First-principles data

Al4Ga8AsPSb10 (Cm, No. 8) was studied in r2SCAN, where its average volume per atom equals 27.8 Å³/atom.
TiNb5NiPt (Pmm2) was studied in PBEsol, where its average DOS within approximately ±0.2 eV of the Fermi level equals 0.816 states/eV per atom.
Within MACE-MPA-0 (machine-learned potential), AuYO3 (R-3c, No. 167) is found to have a formation energy of -1.68 eV/atom.
Within PET-MAD-S 1.6 (machine-learned potential), Zr3Ir2RhAl3 (P-62m) is found to have a minimum optical phonon frequency ω_min at the Γ point (imaginary modes negative) of 122.5 cm-1.
Within r2SCAN, MgBeGe2P4 (I-4, No. 82) is found to have an average volume per atom of 19.7 Å³/atom.
Within PBEsol, AgYTe2 (C2/m, No. 12) (remark: doubtful) is found to have a static dielectric constant ε0 of 18.5.
HgAg2SiS3Te (Cm, No. 8) was studied in PBEsol (remark: without LO-TO splitting), where its ω_max(Γ) equals 494 cm-1.
Pt8TaZr (Cmmm, No. 65) was studied in EAM (force field), where its average volume per atom equals 16.2 Å³/atom.